Formula & Space group & Case & Theory & Remark & Result \\
\hline
a-InGaZnO$_4$ (cooling rate 270 K/ps) & - & Zn atom (bonded to 4 O; 3.05 Å from the defect) at an O vacancy (charge +2; the missing O was bonded to 2 In and 1 Zn; nearest metals Zn at 2.0 Å, In at 2.5 Å, In at 2.6 Å, Zn at 2.8 Å and Zn at 3.0 Å) & r2SCAN & not checked against measurements; a learned potential made the glass; includes a lasting rearrangement of the glass; without the cell's charged background, about 0.2 eV higher per unit of positive charge; with the core hole its sign may differ & initial-state Zn 1s binding energy relative to the average for zinc in the defect-free film 0.23 eV; initial-state zinc 1s core-electron binding energy minus that of the same atom without the defect 0.07 eV \\
Si & - & interstitial Ge, net magnetization 1 μB (q = +1), 0 μB (q = 0), metastable geometry for q = 0 & DD-r2SCAN & one charge is never the lowest (negative U); one vibration describes it poorly; such values missed their lab check & Huang–Rhys factor for lattice relaxation after the charge-state change 0 → +1, evaluated in charge state +1 39; ħΩ (charge +1, +1/0 configuration coordinate) 12 meV; ħΩ (charge 0, +1/0 configuration coordinate) 8 meV \\
an O vacancy near the interface of orthorhombic Hf0.5Zr0.5O2(100) on amorphous SiO2 & - & 1.9 Å into the amorphous SiO2 from interface 1, at a site bonded to 2 Si & HSE06 & one site in one model; a metastable level; the defect moves or rebonds away from this site; a nearby site is lower; a lower state of another sort isn't counted; not converged with the cell's size; this method missed its lab check; includes rebonding & mass-weighted atomic displacement on charge capture or emission, ΔQ (+2/+1) 24.1 amu^½ Å \\
cubic SrTiO$_3$ & Pm$\bar{3}$m & interstitial B & DD-RSH-CAM & a lower state may be missing; this method missed its lab check & most positive stable charge 3 e; lowest stable charge state q 0.00 e \\